r2SCAN + Landauer transport gives the Si impurity in a Σ5(001) twist boundary of FCC Ir (solute in place of Ir, solute density per area 2.71 nm⁻²) (remark: this method missed its lab check on pure metals' clean boundaries; may not be converged) a solute-induced increase in specific grain boundary resistance of 0.073 fΩ m², a specific resistance of 0.677 fΩ m², a mean probability of electron backscattering at the interface of 57.8 % and a Landauer conductance per unit area of 0.8544 ×10¹⁵ S/m². LAK + Landauer transport gives Ta at the Σ3 (111)[1$\bar{1}$0] symmetric tilt grain boundary in bcc W (solute in place of W, solute density per area 1.44 nm⁻²) (remark: the same calculation in r2SCAN missed its lab check on pure metals' clean boundaries; may not be converged) a solute-induced increase in specific grain boundary resistance of 0.010 fΩ m², a specific resistance of 1.69 fΩ m², a mean probability of electron backscattering at the interface of 55.4 % and a Landauer conductance per unit area of 0.3287 ×10¹⁵ S/m².